DFT results

1. AlH(CH<sub>3</sub>)<sub>2</sub>Cl + ScCl<sub>2</sub> → Al(CH<sub>3</sub>)<sub>2</sub>Cl + ScHCl<sub>2</sub> reaction with all species adsorbed on Al/Sc-terminated Al<sub>3</sub>Sc(111): r²SCAN+rVV10//rev-vdW-DF2 (remark: the same calculation in rev-vdW-DF2 missed its lab check; the barrier may be too low, as DFT didn't follow the whole path; a lower minimum lies just before the saddle; the top lies below the separated reactants or products) activation energy relative to the separately adsorbed reactants -0.18 eV